DFT results

Hf2S (P6_3/mmc, hexagonal), neutral missing Hf atom (VHf), 24-atom cell by GGA-PBE -> average outward breathing displacement of the defect's nearest neighbours 0.005 Å, displacement d_max of the most displaced host atom 0.060 Å
LaNb2O8Sc (I-4, tetragonal), neutral missing Nb atom (VNb) (site 1 of 2), 24-atom cell by GGA-PBE -> average outward breathing displacement of the defect's nearest neighbours 0.514 Å, displacement d_max of the most displaced host atom 0.887 Å
Al2AsGaP2 (P3m1, trigonal), neutral missing Al atom (VAl) (next to 4 P), 24-atom cell by GGA-PBE -> average outward breathing displacement of the defect's nearest neighbours -0.002 Å, displacement d_max of the most displaced host atom 0.072 Å
S2Se2TaW (P-6m2, hexagonal), neutral Se on the S site (SeS), 24-atom cell by PBE+D3(BJ) -> average outward breathing displacement of the defect's nearest neighbours 0.028 Å, displacement d_max of the most displaced host atom 0.028 Å
In3Ga4AlP8 (Pm), neutral P vacancy (site 8 of 8), 32-atom cell by GGA-PBE -> average outward breathing displacement of the defect's nearest neighbours -0.104 Å, displacement d_max of the most displaced host atom 0.602 Å
S2SeZn3 (P3m1, trigonal), neutral missing Se atom (VSe) (site 1 of 2), 36-atom cell by r²SCAN -> average outward breathing displacement of the defect's nearest neighbours -0.325 Å, displacement d_max of the most displaced host atom 0.532 Å
K2PtCl6-type Cl6Rb2W, neutral missing W atom (VW), 36-atom cell by r²SCAN -> average outward breathing displacement of the defect's nearest neighbours 0.491 Å, displacement d_max of the most displaced host atom 0.531 Å
HfO8Si2Zr (I-4m2, tetragonal), neutral missing Si atom (VSi) (site 2 of 2), 36-atom cell by GGA-PBE -> average outward breathing displacement of the defect's nearest neighbours 0.073 Å, displacement d_max of the most displaced host atom 0.111 Å
MoNbS2Se2 (P3m1, trigonal), neutral S on the Nb site (SNb), under -0.8% of biaxial strain in the (0001) plane, 24-atom cell by PBE+D3(BJ) -> average outward breathing displacement of the defect's nearest neighbours 0.096 Å, displacement d_max of the most displaced host atom 0.247 Å
sulvanite-type Cu3Se4Ta, neutral missing Cu atom (VCu), 32-atom cell by r²SCAN -> average outward breathing displacement of the defect's nearest neighbours 0.016 Å, displacement d_max of the most displaced host atom 0.049 Å
Mo4S5SeTe2 (P3m1), neutral S vacancy (site 4 of 5), 36-atom cell by PBE+D3(BJ) -> average outward breathing displacement of the defect's nearest neighbours 0.077 Å, displacement d_max of the most displaced host atom 0.153 Å
O6Pb2TiZr (Pm, monoclinic), neutral missing O atom (VO) (next to 2 Zr), 30-atom cell by GGA-PBEsol -> average outward breathing displacement of the defect's nearest neighbours 0.022 Å, displacement d_max of the most displaced host atom 0.164 Å
Mo5P7TaW (P3m1, trigonal), neutral missing Mo atom (VMo) (site 3 of 5), 42-atom cell by GGA-PBE -> average outward breathing displacement of the defect's nearest neighbours -0.070 Å, displacement d_max of the most displaced host atom 0.074 Å
Cl5K4Na (I4/m, tetragonal), neutral missing K atom (VK), 30-atom cell by GGA-PBEsol -> average outward breathing displacement of the defect's nearest neighbours 0.140 Å, displacement d_max of the most displaced host atom 0.300 Å
Pt3S2Se6Sn (P3m1, trigonal), neutral missing Pt atom (VPt) (site 1 of 3), 36-atom cell by r2SCAN+D3(BJ) -> average outward breathing displacement of the defect's nearest neighbours 0.146 Å, displacement d_max of the most displaced host atom 0.353 Å
Ca2GeO4 (P2_1/c, monoclinic), neutral missing O atom (VO) (site 4 of 4), 28-atom cell by GGA-PBEsol -> average outward breathing displacement of the defect's nearest neighbours -0.397 Å, displacement d_max of the most displaced host atom 0.423 Å
MoNbSi6Ta (P2, monoclinic), neutral missing Nb atom (VNb), 36-atom cell by GGA-PBE -> average outward breathing displacement of the defect's nearest neighbours -0.089 Å, displacement d_max of the most displaced host atom 0.166 Å
tetragonal Be12Ti, neutral missing Be atom (VBe) (14-fold site), 52-atom cell by r²SCAN -> average outward breathing displacement of the defect's nearest neighbours 0.019 Å, displacement d_max of the most displaced host atom 0.095 Å
AlSc (R-3m, rhombohedral), neutral Sc on the Al site (ScAl), under +4.5% of biaxial strain in the (111) plane, 32-atom cell by GGA-PBEsol -> average outward breathing displacement of the defect's nearest neighbours 0.059 Å, displacement d_max of the most displaced host atom 0.124 Å
Ir3O8Ru (Cmmm, orthorhombic), neutral missing O atom (VO) (site 2 of 3), 24-atom cell by GGA-PBE -> average outward breathing displacement of the defect's nearest neighbours -0.129 Å, displacement d_max of the most displaced host atom 0.213 Å
Al6Cu (C2/m, monoclinic), neutral missing Al atom (VAl) (next to 11 Al and 1 Cu), 28-atom cell by GGA-PBE -> average outward breathing displacement of the defect's nearest neighbours -0.051 Å, displacement d_max of the most displaced host atom 0.128 Å
α-OSn (P4/nmm, tetragonal), neutral missing Sn atom (VSn), 32-atom cell by PBE+D3(BJ) -> average outward breathing displacement of the defect's nearest neighbours 0.186 Å, displacement d_max of the most displaced host atom 0.187 Å
AlAs3Ga3P (Pm, monoclinic), neutral Ga on the P site (GaP), 32-atom cell by GGA-PBEsol -> average outward breathing displacement of the defect's nearest neighbours 0.058 Å, displacement d_max of the most displaced host atom 0.140 Å
C2HfSi (P6_3mc, hexagonal), neutral Si on the C site (SiC) (next to 3 Hf and 1 Si), 32-atom cell by GGA-PBEsol -> average outward breathing displacement of the defect's nearest neighbours 0.324 Å, displacement d_max of the most displaced host atom 0.626 Å
Ti2NbTa2C5 (Cm), neutral Ti-on-Ta antisite (site 1 of 2), 30-atom cell by GGA-PBE -> average outward breathing displacement of the defect's nearest neighbours -0.014 Å, displacement d_max of the most displaced host atom 0.019 Å
CoNi3Si8 (Cmmm, orthorhombic), neutral missing Ni atom (VNi) (site 2 of 2), 24-atom cell by GGA-PBEsol -> average outward breathing displacement of the defect's nearest neighbours -0.071 Å, displacement d_max of the most displaced host atom 0.162 Å
alpha-F3Ga, neutral missing Ga atom (VGa), 32-atom cell by GGA-PBE -> average outward breathing displacement of the defect's nearest neighbours -0.009 Å, displacement d_max of the most displaced host atom 0.604 Å
NaAuF4 (I4/mcm), neutral Au vacancy, 24-atom cell by GGA-PBE -> average outward breathing displacement of the defect's nearest neighbours 0.069 Å, displacement d_max of the most displaced host atom 1.140 Å
Ge3Si5 (R3m, rhombohedral), neutral missing Ge atom (VGe) (site 2 of 3), 32-atom cell by GGA-PBEsol -> average outward breathing displacement of the defect's nearest neighbours -0.204 Å, displacement d_max of the most displaced host atom 0.220 Å
K2Se3 (Cc, monoclinic), neutral missing Se atom (VSe) (5-fold site), 30-atom cell by r²SCAN -> average outward breathing displacement of the defect's nearest neighbours -0.546 Å, displacement d_max of the most displaced host atom 0.672 Å
CrO4Ta (Cmmm, orthorhombic), neutral Cr on the Ta site (CrTa), 24-atom cell by GGA-PBEsol -> average outward breathing displacement of the defect's nearest neighbours -0.001 Å, displacement d_max of the most displaced host atom 0.112 Å
HgS (P6_3mc, hexagonal), neutral missing Hg atom (VHg) (site 3 of 3), 36-atom cell by GGA-PBE -> average outward breathing displacement of the defect's nearest neighbours -0.093 Å, displacement d_max of the most displaced host atom 0.235 Å